Simulation summary

Crystal	Symmetry	Case	Theory	Result
cubic Pb₆SiO₈	F4̄3m, #216	-	optB86b-vdW+U	calculated band gap 2.11 eV
rhombohedral Ca₂LaNbO₆	R3, #146	-	r²SCAN	unit-cell edge length a 5.771 Å; c-axis lattice parameter 14.96 Å; ρ 4.708 g/cc; average nearest-neighbor distance ⟨d_NN⟩ 2.101 Å; shortest Nb–neighbor distance in the first coordination shell 1.951 Å; first-shell Nb bond distance (max.) 2.085 Å
ScAlCl6	C2	on the lattice of YAlCl6	optB88-vdW	lowest q = 0 optical phonon frequency ν_opt (minus sign if imaginary) 83.06 cm-1
tetragonal Sr₂CdO₃	I4/mmm, #139	-	GGA-PBEsol	ΔE_f -2.23 eV per atom